Computed values

| crystal | symmetry | case | functional | remark | result |
|---|---|---|---|---|---|
| 4H-silicon carbide | - | (F_C + V_C) complex, 4H polytype, charge -1, on the C site with 4 Si at 1.89 Å, atom: F with 1 Si at 1.62 Å, part of the defect | r²SCAN | - | F Bader charge q (ground state) -0.94 e |
| coherent W/ZrN(100) film-substrate system, with W strained to the bare substrate | - | - | PBEsol | the same calculation in r2SCAN+rVV10 missed its lab check on wetting | energy per atom to add ML 1, referenced to strain-free bulk metal (negative if wetting) 2.76 eV; differential formation energy per atom of monolayer 2 (reference: unstrained bulk metal) -1.07 eV; differential formation energy per atom of monolayer 3 (reference: unstrained bulk metal) 0.49 eV; excess surface energy of the monolayer-covered substrate over the bare substrate, bulk-metal reference 4.22 J m⁻²; Eb per atom at 1 ML vs. free atoms (positive = bound) 6.38 eV |
| N_O defect in a-Ga-Zn-O (Ga/Zn = 2/1) | - | at an O site originally bonded to Ga at 1.84 Å, Ga at 1.86 Å, Ga at 1.87 Å | HSE06 (relaxed in HSE06) | a learned potential made the glass; not checked against measurements, and a related check on crystals missed; the RPA puts such levels lower in energy; one site in one model | transition level (+/−) below Ec 1.61 eV |
| aqueous cleavage of the Si-O bond of SiF2-O in the ring SiF2O(SiH2O) (a cluster model of strained SiO2) by F⁻ | - | 3 further explicit waters, etchant at 1 mol/L, an alternative to the lowest path found, associative path | LC-ωPBE-D3(BJ)/SMD//B3LYP-D4 | this method missed its lab check; rough, as a constrained structure stands in for a saddle | Gibbs free energy barrier at 25 °C (largest rise from the reactants or any preceding minimum) 48.3 kJ mol⁻¹ |
| clean (0001) facet of Ru | - | reaction SiMe3(OMe) → SiMe3* + OMe* (SiMe3(OMe) = methoxytrimethylsilane), 1.01 nm² cell | optB88-vdW//r²SCAN+rVV10 | r2SCAN+rVV10 missed its lab check on barriers; from a constrained structure, not a true saddle | activation barrier from the adsorbed state 0.89 eV; apparent activation energy relative to the separated reactants 0.08 eV |
| Mo(110)-(2×1) with 0.5 ML of O in threefold hollow sites | - | Cl atom (in Cl3Hf; bonded to Hf) of the adsorbed product of the step HfCl4 → HfCl3* + Cl*, coverage 0.89 per nm² | RPBE ΔSCF on r²SCAN+rVV10 geometries | its lab check passed, but had no case like this; the product may have lower forms | Cl 2p3/2 core-level binding energy (CLBE, Fermi-level reference, aligned to one measured peak) 199.06 eV |
| amorphous In-Ga-Zn oxide (In:Ga:Zn = 5:1:3) | - | In atom (with a share of the trapped electrons; neighbours O at 2.15, 2.26, 2.29, 2.38 and 2.65 Å; nearest metal In at 3.04 Å; 4.92 Å from the defect) at an O vacancy holding one H (charge -1; as H on metal; the missing O was bonded to 3 In and 1 Zn; nearest metals In at 1.7 Å, Zn at 2.1 Å, In at 2.5 Å, In at 2.6 Å and In at 3.4 Å) | HSE06 on r²SCAN geometries | such values missed their lab check, which had only other elements; a learned potential made the glass; it may ionize in a larger cell; metals trap two of the electrons, and in HSE06 such forms are almost never as stable as charge +1 | ¹¹⁵In quadrupolar coupling constant C_Q -215 MHz; EFG asymmetry parameter η 0.80 |
| reaction Al(acac)(CH3)* → Al(acac)* + CH3* on Ni(111) | - | acac: acetylacetonate | harmonic transition-state theory on RPBE//rev-vdW-DF2 | the barrier may be too low, as DFT didn't follow the whole path | 200 °C forward rate constant, log10(k/s⁻¹) 2.4; 300 °C forward rate constant, log10(k/s⁻¹) 4.1; 400 °C forward rate constant, log10(k/s⁻¹) 5.3; log10 of the reverse rate constant in s⁻¹ at 300 °C, per site at unit coverages -2.6 |
| amorphous HfO2 with 6.7 OH/nm² | - | reaction HfI4 → HfI4* (between the inhibitors) at a full inhibitor layer of (dimethylamino)trimethylsilane (bound by SiMe3(NMe2) + H* → SiC3H9* + C2H7N; 2.5 per nm²), less one molecule per cell,, 1.19 nm² cell | rev-vdW-DF2//r²SCAN+rVV10 | not checked against measurements; a higher saddle may lie on the way; a lower path may exist; one patch of a glass that a learned potential made; the top may be a constrained point on the way into the layer | apparent activation energy relative to the separated reactants -0.37 eV; activation barrier from the adsorbed state 0.58 eV |
| wurtzite GaN with La on 16.7% of the cation sites | - | (0001) film at +1% biaxial strain, one quasi-random Ga40La8N48 cell | PBEsol | not checked against measurements | longitudinal sound velocity v33^D 6.60 km/s |
| a (100) superlattice of rutile TiO2 and ZrO2 | - | 3 and 1 cation planes in turn, stress-free, space group P2 | PBEsol | not checked against measurements | lowest Γ-point optical phonon frequency (48-atom cell, no LO-TO splitting) 48 cm-1; highest Γ-point optical phonon frequency (48-atom cell, without LO-TO splitting) 804 cm-1 |
| aluminum (Al) | Fm-3m | vacancy-mediated jump of one Rh solute atom into an adjacent vacant Al site, 2.83 Å jump with fractional vector 0, 0.5, 0.5 | r²SCAN | not checked against measurements | activation barrier for the jump 1.44 eV |
| gas-phase reaction ZrCp2Cl2 + NH3 → ZrCp2Cl(NH2) + HCl | - | - | PBE0-D3(BJ) | not checked against measurements | 298 K reaction enthalpy 100.3 kJ mol⁻¹; reaction entropy at 298 K and 1 bar 2 J/(mol K) |
| reaction cyclo[CCHCHCHCH]* → cyclo[CCCHCHCH]* + H* on Al/Sc-terminated Al3Sc(111) precovered with 13.8 Al per nm² | - | 1.16 nm² cell | harmonic transition-state theory on r²SCAN+rVV10//rev-vdW-DF2 | the same calculation in rev-vdW-DF2 missed its lab check on clean surfaces' barriers | 200 °C forward rate constant, log10(k/s⁻¹) 3.9; 300 °C forward rate constant, log10(k/s⁻¹) 5.6; 400 °C forward rate constant, log10(k/s⁻¹) 6.7 |
| Si(111)-Br surface | - | reaction H(g) + Br* → HBr(g) (abstraction by a radical) at a surface Si atom, 1.15 nm² cell | rev-vdW-DF2//r²SCAN+rVV10 | r2SCAN+rVV10 missed its lab check on barriers; a structure isn't fully relaxed; its electronic state is in doubt | activation energy from the adsorbed state 0.00 eV; TS energy vs. separated reactants -0.67 eV; reverse barrier from the adsorbed products 0.19 eV |
| aqueous reaction of water with the SiO2 model cluster Si(OH)3-OSi(OH)3 that breaks the Si–O bond | - | 3 further explicit waters, in pure water, associative path | ωB97M-V/C-PCM//B3LYP-D4 | this method missed its lab check | ΔG of the reactant complex vs. separated reactants (25 °C) -1.8 kJ mol⁻¹; ΔG(separated reactants → intermediate adduct) at 25 °C 84.5 kJ mol⁻¹; Gibbs free energy change from the separated reactants to the product complex at 25 °C 22.2 kJ mol⁻¹ |